DFT results

- gas-phase reaction CH3NCHC(CH2)OH → CH2NCHC(CH2)OH + H: RPBE//PBE0-D3(BJ) (remark: not checked against measurements) reaction enthalpy at 298 K 318.9 kJ/mol